| crystal | symmetry | system | functional | result |
|---|---|---|---|---|
| Cu$_2$CdSiSTe$_2$Se | Cm | shear strain of +1.2% between the [100] and [010] directions | GW (G0W0@HSE06) | calculated minimum vertical band gap 1.288 eV |
| Mg$_3$ZnSi$_2$O$_8$ | Cm | uniaxial [001] strain of +3%, laterally clamped | hybrid DFT (HSE06) | calculated minimum vertical band gap 5.433 eV; energy difference ΔE with respect to the unstrained lattice 8.358 meV/atom; σ (uniaxial, tension positive) 9.818 GPa |
| Cs$_2$MgSnTe$_4$ | I$\bar{4}$2m | - | GW (G0W0@HSE06) | calculated minimum vertical band gap 2.954 eV |
| LiClF | I4/mmm | - | B1WC | calculated minimum vertical band gap 2.989 eV |